Simulation summary

We ran transition-state theory on ωB97M-V//r2SCAN+rVV10 on the etch step (*O)2SiF2 + HF(g) → (*O)SiF3 + *OH (HF breaking the Si-O back bond; once the site has reacted with 1 HF) on amorphous SiO2 with 4.1 OH per nm² (at a site where one Si atom starts bonded to F at 1.57, F at 1.57, O at 1.61, O at 1.61 Å, 1.45 nm² cell) (remark: r2SCAN+rVV10 missed its lab check on barriers; one patch of a glass that a learned potential made; one site of one small amorphous model; the surface is metastable, as it has a lower form) and found that its common logarithm of the reaction frequency per free site in s⁻¹ at 250 °C, gas supplied at 1 Torr is -5.8, its common logarithm of the reaction frequency per free site in s⁻¹ at 600 °C, gas supplied at 1 Torr is -2.5, its lg(k/s⁻¹) at 25 °C, reactant already adsorbed is -11.9, its lg(k/s⁻¹) at 250 °C, reactant already adsorbed is -1.4 and its lg(k/s⁻¹) at 600 °C, reactant already adsorbed is 4.1.